[LAK] monoclinic InGa5AsSb5 [Cm, monoclinic] (remark: doubtful: it includes the strain energy of another functional's geometry): enthalpy of mixing ΔH_mix from the Cm end members Ga6AsSb5 and In6AsSb5 = 11.26 meV per atom